Computed values

Crystal & Case & Theory & Remark & Result \\
\hline
amorphous indium-zinc oxide (2:1 In:Zn) & In atom (neighbours O at 2.08, 2.09 and 2.10 Å; nearest metal Zn at 3.19 Å; 1.75 Å from the defect) with the most spin in its sphere at an O vacancy (charge +1; the missing O was bonded to 4 In; nearest metals In at 1.7 Å, In at 2.4 Å, In at 2.5 Å, In at 2.8 Å and Zn at 3.6 Å) & r²SCAN & a learned potential made the glass; it may ionize in a larger cell; this form is never the stable one in HSE06 & s-orbital spin population in the atom's PAW sphere 0.115 electrons; p-projected spin density integrated over the atomic PAW sphere 0.081 electrons; l = 2 spin population in the atom's PAW augmentation sphere 0.001 electrons \\
amorphous InGaZnO4 of low density (5.24 g/cm³) & Zn atom (neighbours O at 1.93, 1.94 and 2.06 Å; nearest metal Zn at 2.86 Å; 1.97 Å from the defect) at an O vacancy (charge +1; the missing O was bonded to 1 Ga and 2 Zn; nearest metals Ga at 1.8 Å, Zn at 2.0 Å, Zn at 2.2 Å, Zn at 3.0 Å and Ga at 3.6 Å) & LAK on r²SCAN geometries & a learned potential made the glass; this form is never the stable one in HSE06 & s-orbital spin population in the atom's PAW sphere 0.028 electrons; p-projected spin density integrated over the atomic PAW sphere 0.030 electrons; l = 2 spin population in the atom's PAW augmentation sphere 0.009 electrons \\
amorphous Ga-Zn oxide (Ga:Zn = 1:5) & Zn atom (neighbours O at 1.94, 1.95 and 2.02 Å; nearest metal Zn at 2.76 Å; 1.75 Å from the defect) at an O vacancy (charge +1; the missing O was bonded to 4 Zn; nearest metals Zn at 1.8 Å, Zn at 1.9 Å, Zn at 2.4 Å, Zn at 3.0 Å and Zn at 3.1 Å) & r²SCAN & a learned potential made the glass; this form is never the stable one in HSE06 & s-orbital spin population in the atom's PAW sphere 0.048 electrons; p-projected spin density integrated over the atomic PAW sphere 0.049 electrons; l = 2 spin population in the atom's PAW augmentation sphere 0.010 electrons \\
Ga$_2$O$_3$ with an amorphous structure & O atom (neighbours Ga at 1.89 Å (which has 4 O), Ga at 1.89 Å (4 O), Ga at 1.90 Å (3 O); 5.6 Å from the defect) at an O vacancy holding one H (charge 0; as H on metal; the missing O was bonded to 3 Ga; nearest metals Ga at 1.7 Å, Ga at 1.8 Å, Ga at 2.4 Å, Ga at 3.0 Å and Ga at 3.2 Å) & HSE06 on r²SCAN geometries & a learned potential made the glass; this form is never the stable one in HSE06 & s-orbital spin population in the atom's PAW sphere 0.013 electrons; p-projected spin density integrated over the atomic PAW sphere 0.106 electrons \\
amorphous In-Ga oxide (In:Ga = 2:1) & Ga atom (neighbours O at 1.81, 1.86 and 1.87 Å; nearest metal Ga at 3.12 Å; 1.83 Å from the defect) with the most spin in its sphere at an O vacancy (charge +1; the missing O was bonded to 2 In and 1 Ga; nearest metals Ga at 1.8 Å, In at 2.2 Å, In at 2.6 Å, In at 3.2 Å and In at 3.4 Å) & r²SCAN & a learned potential made the glass; it may ionize in a larger cell; this form is never the stable one in HSE06 & s-orbital spin population in the atom's PAW sphere 0.069 electrons; p-projected spin density integrated over the atomic PAW sphere 0.082 electrons; l = 2 spin population in the atom's PAW augmentation sphere 0.012 electrons \\
amorphous In-Zn oxide (In:Zn = 1:2) & O atom (neighbours Zn at 1.93 Å (which has 4 O), Zn at 1.96 Å (4 O), In at 2.05 Å (4 O); 3.01 Å from the defect) with the most spin in its sphere at an O vacancy (charge +1; the missing O was bonded to 1 In and 2 Zn; nearest metals Zn at 1.9 Å, Zn at 1.9 Å, In at 2.1 Å, Zn at 3.3 Å and Zn at 3.4 Å) & r²SCAN & a learned potential made the glass; this form is never the stable one in HSE06 & s-orbital spin population in the atom's PAW sphere 0.006 electrons; p-projected spin density integrated over the atomic PAW sphere 0.076 electrons \\
amorphous mixed oxide of indium, gallium and zinc in the atomic proportions 5:1:3 & Ga atom (neighbours O at 1.80, 1.83 and 1.90 Å; H at 1.68 Å; nearest metal Zn at 3.16 Å; 1.68 Å from the defect) at an O vacancy holding one H (charge 0; as H on metal; the missing O was bonded to 2 In, 1 Ga and 1 Zn; nearest metals Ga at 2.0 Å, In at 2.1 Å, In at 2.2 Å, Zn at 2.4 Å and In at 3.4 Å) & HSE06 on r²SCAN geometries & a learned potential made the glass; this form is never the stable one in HSE06 & s-orbital spin population in the atom's PAW sphere 0.006 electrons; p-projected spin density integrated over the atomic PAW sphere 0.014 electrons; l = 2 spin population in the atom's PAW augmentation sphere 0.004 electrons \\
amorphous mixed oxide of indium, gallium and zinc in the atomic proportions 2:1:3 & O atom (neighbours Zn at 1.92 Å (which has 4 O), Ga at 2.02 Å (5 O), In at 2.26 Å (5 O), In at 2.37 Å (5 O); 2.54 Å from the defect) at an O vacancy (charge +1; the missing O was bonded to 2 In and 2 Zn; nearest metals In at 1.8 Å, Zn at 1.8 Å, Zn at 2.4 Å, In at 2.4 Å and Zn at 3.7 Å) & HSE06 on r²SCAN geometries & a learned potential made the glass; it may ionize in a larger cell; this form is never the stable one in HSE06 & s-orbital spin population in the atom's PAW sphere 0.005 electrons; p-projected spin density integrated over the atomic PAW sphere 0.062 electrons \\
amorphous gallium-zinc oxide (5:1 Ga:Zn) & Ga atom (neighbours O at 1.82, 1.85 and 1.86 Å; H at 1.67 Å; nearest metal Ga at 3.07 Å; 1.67 Å from the defect) at an O vacancy holding one H (charge 0; as H on metal; the missing O was bonded to 3 Ga; nearest metals Ga at 1.8 Å, Ga at 1.9 Å, Ga at 2.8 Å, Ga at 2.9 Å and Zn at 3.4 Å) & HSE06 on r²SCAN geometries & a learned potential made the glass; the structure isn't a minimum in HSE06; this form is never the stable one in HSE06 & s-orbital spin population in the atom's PAW sphere 0.020 electrons; p-projected spin density integrated over the atomic PAW sphere 0.035 electrons; l = 2 spin population in the atom's PAW augmentation sphere 0.005 electrons \\
amorphous In-Ga-Zn oxide (In:Ga:Zn = 1:4:1) & In atom (neighbours O at 2.03, 2.08, 2.11, 2.13 and 2.16 Å; nearest metal Ga at 2.85 Å; 4.74 Å from the defect) at an O vacancy holding one H (charge 0; as H on metal; the missing O was bonded to 1 In, 1 Ga and 1 Zn; nearest metals Ga at 1.7 Å, In at 1.8 Å, Zn at 2.1 Å, Ga at 3.5 Å and Zn at 3.6 Å) & LAK on r²SCAN geometries & a learned potential made the glass; it may ionize in a larger cell; this form is never the stable one in HSE06 & s-orbital spin population in the atom's PAW sphere 0.003 electrons; p-projected spin density integrated over the atomic PAW sphere 0.002 electrons; l = 2 spin population in the atom's PAW augmentation sphere 0.001 electrons \\
amorphous indium-gallium oxide (1:5 In:Ga) & O atom (neighbours Ga at 1.84 Å (which has 4 O), Ga at 1.86 Å (4 O), In at 2.39 Å (4 O); 4.26 Å from the defect) at an O vacancy holding one H (charge 0; as H on metal; the missing O was bonded to 3 Ga; nearest metals Ga at 1.8 Å, Ga at 1.8 Å, Ga at 2.4 Å, Ga at 3.4 Å and Ga at 3.5 Å) & LAK on r²SCAN geometries & a learned potential made the glass; this form is never the stable one in HSE06 & s-orbital spin population in the atom's PAW sphere 0.010 electrons; p-projected spin density integrated over the atomic PAW sphere 0.051 electrons \\
amorphous gallium-zinc oxide (1:1 Ga:Zn) & O atom (neighbours Ga at 1.82 Å (which has 4 O), Zn at 1.92 Å (4 O), Zn at 1.97 Å (4 O); 2.42 Å from the defect) at interstitial H (charge 0; as H on metal; nearest metals Zn at 1.8 Å, Zn at 1.9 Å, Zn at 2.2 Å, Zn at 2.6 Å and Zn at 2.8 Å) & LAK on r²SCAN geometries & a learned potential made the glass; the structure isn't a minimum in HSE06; this form is never the stable one in HSE06 & s-orbital spin population in the atom's PAW sphere 0.005 electrons; p-projected spin density integrated over the atomic PAW sphere 0.100 electrons \\
amorphous mixed oxide of indium, gallium and zinc in the atomic proportions 1:2:1 & In atom (neighbours O at 2.04, 2.10, 2.15, 2.16 and 2.20 Å; nearest metal Ga at 3.01 Å; 3.77 Å from the defect) at an O vacancy (charge +1; the missing O was bonded to 1 Ga and 3 Zn; nearest metals Zn at 1.8 Å, Zn at 1.8 Å, Zn at 2.1 Å, Ga at 2.7 Å and In at 3.5 Å) & LAK on r²SCAN geometries & a learned potential made the glass; it may ionize in a larger cell; this form is never the stable one in HSE06 & s-orbital spin population in the atom's PAW sphere 0.003 electrons; p-projected spin density integrated over the atomic PAW sphere -0.001 electrons; l = 2 spin population in the atom's PAW augmentation sphere 0.000 electrons \\
amorphous mixed oxide of indium, gallium and zinc in the atomic proportions 1:3:2 & Ga atom (neighbours O at 1.82, 1.84, 1.84 and 1.86 Å; nearest metal Zn at 2.99 Å; 4.45 Å from the defect) at an O vacancy (charge +1; the missing O was bonded to 2 Ga and 2 Zn; nearest metals Zn at 1.4 Å, Ga at 1.8 Å, Zn at 2.3 Å, Ga at 2.3 Å and Ga at 3.4 Å) & LAK on r²SCAN geometries & a learned potential made the glass; this form is never the stable one in HSE06 & s-orbital spin population in the atom's PAW sphere 0.003 electrons; p-projected spin density integrated over the atomic PAW sphere 0.003 electrons; l = 2 spin population in the atom's PAW augmentation sphere 0.001 electrons \\
amorphous gallium-zinc oxide (2:1 Ga:Zn) & Zn atom (neighbours O at 1.95, 1.95, 1.99 and 2.03 Å; nearest metal Ga at 2.93 Å; 2.83 Å from the defect) at interstitial H (charge 0; as H on metal; nearest metals Zn at 1.8 Å, Zn at 1.9 Å, Zn at 2.8 Å, Zn at 3.1 Å and Ga at 3.3 Å) & LAK on r²SCAN geometries & a learned potential made the glass; this form is never the stable one in HSE06 & s-orbital spin population in the atom's PAW sphere -0.001 electrons; p-projected spin density integrated over the atomic PAW sphere -0.001 electrons; l = 2 spin population in the atom's PAW augmentation sphere 0.001 electrons \\
amorphous indium-zinc oxide (1:1 In:Zn) & In atom (neighbours O at 2.04, 2.11, 2.12, 2.27 and 2.40 Å; nearest metal Zn at 3.27 Å; 5.8 Å from the defect) at an O vacancy (charge +1; the missing O was bonded to 1 In and 3 Zn; nearest metals In at 1.8 Å, Zn at 1.9 Å, Zn at 2.2 Å, Zn at 2.6 Å and Zn at 3.3 Å) & r²SCAN & a learned potential made the glass; it may ionize in a larger cell; this form is never the stable one in HSE06 & s-orbital spin population in the atom's PAW sphere 0.002 electrons; p-projected spin density integrated over the atomic PAW sphere 0.000 electrons; l = 2 spin population in the atom's PAW augmentation sphere 0.000 electrons \\
amorphous mixed oxide of indium, gallium and zinc in the atomic proportions 5:1:6 & O atom (neighbours Zn at 2.05 Å (which has 4 O), In at 2.09 Å (5 O), In at 2.19 Å (4 O); 2.15 Å from the defect) at an O vacancy (charge +1; the missing O was bonded to 4 In; nearest metals In at 1.7 Å, In at 2.2 Å, In at 2.3 Å, In at 2.4 Å and Zn at 3.7 Å) & r²SCAN & a learned potential made the glass; it may ionize in a larger cell; this form is never the stable one in HSE06 & s-orbital spin population in the atom's PAW sphere 0.009 electrons; p-projected spin density integrated over the atomic PAW sphere 0.047 electrons \\
amorphous mixed oxide of indium, gallium and zinc in the atomic proportions 3:1:1 & In atom (neighbours O at 2.03, 2.16, 2.16, 2.16 and 2.20 Å; nearest metal In at 2.98 Å; 2.66 Å from the defect) at an O vacancy (charge +1; the missing O was bonded to 3 In; nearest metals In at 1.9 Å, In at 2.1 Å, In at 2.7 Å, Zn at 3.2 Å and In at 3.6 Å) & LAK on r²SCAN geometries & a learned potential made the glass; this form is never the stable one in HSE06 & s-orbital spin population in the atom's PAW sphere -0.001 electrons; p-projected spin density integrated over the atomic PAW sphere -0.002 electrons; l = 2 spin population in the atom's PAW augmentation sphere 0.000 electrons \\
amorphous mixed oxide of indium, gallium and zinc in the atomic proportions 2:1:2 & Ga atom (neighbours O at 1.89, 1.90 and 1.91 Å; nearest metal Zn at 3.02 Å; 1.78 Å from the defect) with the most spin in its sphere at an O vacancy (charge +1; the missing O was bonded to 3 In and 1 Ga; nearest metals Ga at 1.8 Å, In at 2.4 Å, In at 2.4 Å, In at 2.5 Å and Ga at 3.6 Å) & HSE06 on r²SCAN geometries & a learned potential made the glass; this form is never the stable one in HSE06 & s-orbital spin population in the atom's PAW sphere 0.123 electrons; p-projected spin density integrated over the atomic PAW sphere 0.113 electrons; l = 2 spin population in the atom's PAW augmentation sphere 0.005 electrons \\
amorphous In-Ga oxide (In:Ga = 1:2) & H atom (neighbours Ga at 1.68 Å (which has 4 O), Ga at 1.70 Å (4 O); nearest O at 2.47 and 2.52 Å) at an O vacancy holding one H (charge 0; as H on metal; the missing O was bonded to 1 In and 2 Ga; nearest metals Ga at 1.6 Å, Ga at 1.7 Å, In at 2.9 Å, Ga at 3.1 Å and Ga at 3.2 Å) & r²SCAN & a learned potential made the glass; this form is never the stable one in HSE06 & s-orbital spin population in the atom's PAW sphere 0.002 electrons \\
amorphous gallium-zinc oxide (1:2 Ga:Zn) & Ga atom (neighbours O at 1.81, 1.85, 1.86 and 1.87 Å; nearest metal Zn at 2.75 Å; 4.11 Å from the defect) at an O vacancy (charge +1; the missing O was bonded to 1 Ga and 3 Zn; nearest metals Ga at 1.6 Å, Zn at 2.0 Å, Zn at 2.2 Å, Zn at 2.3 Å and Zn at 3.2 Å) & HSE06 on r²SCAN geometries & a learned potential made the glass; this form is never the stable one in HSE06 & s-orbital spin population in the atom's PAW sphere 0.002 electrons; p-projected spin density integrated over the atomic PAW sphere 0.003 electrons; l = 2 spin population in the atom's PAW augmentation sphere 0.001 electrons \\
amorphous mixed oxide of indium, gallium and zinc in the atomic proportions 1:3:6 & Ga atom (neighbours O at 1.83, 1.87, 1.91 and 1.97 Å; nearest metal Zn at 3.14 Å; 4.42 Å from the defect) at an O vacancy (charge +1; the missing O was bonded to 2 Ga and 1 Zn; nearest metals Ga at 1.7 Å, Ga at 1.7 Å, Zn at 2.0 Å, Zn at 3.1 Å and Zn at 3.5 Å) & LAK on r²SCAN geometries & a learned potential made the glass; this form is never the stable one in HSE06 & s-orbital spin population in the atom's PAW sphere 0.008 electrons; p-projected spin density integrated over the atomic PAW sphere 0.007 electrons; l = 2 spin population in the atom's PAW augmentation sphere 0.001 electrons \\
amorphous indium-zinc oxide (1:3 In:Zn) & O atom (neighbours Zn at 1.91 Å (which has 4 O), Zn at 1.95 Å (4 O), Zn at 1.96 Å (5 O), Zn at 2.02 Å (4 O); H at 2.14 Å; 2.14 Å from the defect) at interstitial H (charge 0; as H on metal; nearest metals Zn at 1.7 Å, Zn at 2.0 Å, Zn at 2.2 Å, Zn at 2.7 Å and Zn at 2.8 Å) & r²SCAN & a learned potential made the glass; the structure isn't a minimum in HSE06; this form is never the stable one in HSE06 & s-orbital spin population in the atom's PAW sphere 0.005 electrons; p-projected spin density integrated over the atomic PAW sphere 0.073 electrons \\
amorphous mixed oxide of indium, gallium and zinc in the atomic proportions 3:2:1 & H atom (neighbours Ga at 1.64 Å (which has 3 O), Zn at 1.80 Å (4 O); nearest O at 2.60 and 2.60 Å) at an O vacancy holding one H (charge 0; as H on metal; the missing O was bonded to 1 In, 1 Ga and 1 Zn; nearest metals Zn at 1.9 Å, Ga at 1.9 Å, In at 2.2 Å, Ga at 3.3 Å and Ga at 3.8 Å) & LAK on r²SCAN geometries & a learned potential made the glass; this form is never the stable one in HSE06 & s-orbital spin population in the atom's PAW sphere 0.010 electrons \\
amorphous mixed oxide of indium, gallium and zinc in the atomic proportions 4:1:1 & O atom (neighbours In at 2.11 Å (which has 5 O), In at 2.15 Å (5 O), In at 2.19 Å (6 O); 2.65 Å from the defect) at an O vacancy holding one H (charge 0; as H on metal; the missing O was bonded to 3 In and 1 Zn; nearest metals In at 1.9 Å, Ga at 1.9 Å, In at 2.5 Å, In at 3.0 Å and Zn at 3.0 Å) & r²SCAN & a learned potential made the glass; the structure isn't a minimum in HSE06; it may ionize in a larger cell; this form is never the stable one in HSE06 & s-orbital spin population in the atom's PAW sphere 0.004 electrons; p-projected spin density integrated over the atomic PAW sphere 0.071 electrons \\